{"compound": "ZrSi2CGe2", "space_group": "Imm2", "system": "-3% biaxial strain in the (100) plane", "method": "PET-OMat-S (machine-learned potential)", "remark": "without LO-TO splitting", "maximum zone-center phonon frequency (no LO-TO splitting) [1/cm]": 674}
{"compound": "Cd4Hg2S3Te2Se", "space_group": "Cm", "method": "vdW-DF3-opt1", "cell volume per atom [Å³/atom]": 29}
{"compound": "MgAl2HfN4", "space_group": "P2/m", "method": "PET-OMAD-S (machine-learned potential)", "enthalpy of formation [eV per atom]": -1.4}
{"compound": "Ba2ZnO2Br2", "space_group": "C2/m", "method": "optB86b-vdW", "remark": "doubtful: it includes the strain energy of another functional's geometry", "enthalpy of formation [eV per atom]": -2.4}